Calculated properties

Compound; Space group; Functional; Modulus of elasticity in shear [GPa]; Elastic modulus [GPa]; Poisson coefficient; Calculated density [g/cc]; Bulk modulus under hydrostatic loading [GPa]; Universal anisotropy
MnPd8Al2; C2/m; r²SCAN; 48.5; 133; 0.37; 9.88; 165; 1.7
chromium palladium antimonide (CrPd9Sb2); P4/mmm; r²SCAN; 55.5; 149; 0.35; 11; 162; 0.25
magnesium zinc ruthenium oxide (Mg2ZnRuO6); R3; r²SCAN; 50.7; 136; 0.34; 4.98; 143; 1.9
ZrAg5; C2/m; r²SCAN; 31.5; 85.9; 0.36; 9.67; 106; 1.5
lanthanum platinum indium germanide (La7Pt5In6Ge3); P-6; r²SCAN; 33.7; 89.1; 0.32; 9.17; 82.5; 0.39
C10H14N2O8P2Zn2; P21/c; r2SCAN+rVV10; 7.6; 20.5; 0.35; 2.07; 20.7; 1.7
CaSrTeSe; R3m; r2SCAN+rVV10; 28.7; 70.7; 0.23; 4.46; 43.9; 0.58
MgPd14Bi; P4/mmm; r²SCAN; 40.5; 112; 0.39; 11.5; 164; 2.3
Ca2PdCuAl4 intermetallic; Amm2; r²SCAN; 43.5; 105; 0.21; 3.80; 56.1; 0.71
Ti4Nb2Mo intermetallic; P-1; r²SCAN; 40.4; 111; 0.37; 6.57; 140; 0.80
HfZrPt intermetallic; P4/mmm; r²SCAN; 63.5; 167; 0.32; 13.1; 151; 0.45
copper aluminum bromide (CuAlBr4); P-42c; r2SCAN+rVV10; 9.7; 24.6; 0.27; 4.08; 17.3; 1.4
YScSi2O7; C2; r²SCAN; 68.0; 178; 0.31; 3.75; 150; 1.0
yttrium beryllium chromium sulfide (Y3BeCrS7); P63; r²SCAN; 41.6; 101; 0.22; 3.82; 58.7; 0.06
NiPt4Ga intermetallic; Cmmm; r²SCAN; 76.2; 206; 0.36; 17.6; 237; 0.59
Mn4CrO8; C2/m; r2SCAN+U; 59.1; 149; 0.26; 4.46; 88.3; 2.4